| compound | space group | system | theory | calculated Eg [eV] | experiment |
|---|---|---|---|---|---|
| Nb₈In(100) | I4/mmm, No. 139 | 4.9 Å thick | DFT (PBEsol) | 0.00 | - |
| Zr6MnBi2 | P-62m | - | PBEsol+DMFT | 0.00 | - |
| Ti₂Ga | Cmcm, No. 63 | - | mBEEF | 0.00 | - |
| Nb2O2F3 | C2/c | (001) surface, 8.1 Å film | r2SCAN+rVV10 | 0.00 | - |
| TiRh(010) | Cmcm, No. 63 | 9.3 Å thick | LDA (VWN) | 0.00 | bulk TiRh (phase not stated): band gap 0 eV (a metal, no gap) |
| Sn2Se3 | R-3c | (10-11) surface, 8.7 Å film | N12-SX | 0.00 | - |
| Mg₃Y₂Co₂(100) | Cmmm, No. 65 | 5.6 Å thick | DFT (PBEsol) | 0.00 | - |
| Pb₅S₂SeTe₂(010) | C2/m, No. 12 | 8.7 Å thick | HISS | 1.79 | - |